First-principles data

| Crystal | Space group | Method | Shear modulus [GPa] | Young's modulus [GPa] | Poisson ratio | Density [g/cm³] | Hydrostatic bulk modulus [GPa] | Universal anisotropy index |
|---|---|---|---|---|---|---|---|---|
| FeNi2Cu | No. 139 | r2SCAN | 83.2 | 219 | 0.31 | 8.89 | 196 | 2.0 |